DFT results

With rev-vdW-DF2, we obtain for Ti(cyclo[CCHCHCHCH])Cp adsorbed on Si-terminated TiSi(210) (axes b < c < a) a smallest bond length between Ti of the adsorbate and Si of the surface of 2.46 Å, a shortest adsorbate-surface Ti-Ti bond length of 3.15 Å, a smallest bond length between C of the adsorbate and Si of the surface of 1.98 Å, a smallest bond length between C of the adsorbate and Ti of the surface of 2.31 Å, a d_max(Ti-C) within the adsorbate of 2.35 Å and a maximum C-C bond length within the adsorbate of 1.46 Å.
With rev-vdW-DF2, we obtain for TiCp adsorbed on Si/Ti-terminated C54-TiSi2(131) (axes a < b < c) a smallest bond length between Ti of the adsorbate and Si of the surface of 2.51 Å, a shortest adsorbate-surface Ti-Ti bond length of 2.87 Å, a smallest bond length between C of the adsorbate and Ti of the surface of 2.56 Å, a d_max(Ti-C) within the adsorbate of 2.37 Å and a maximum C-C bond length within the adsorbate of 1.44 Å.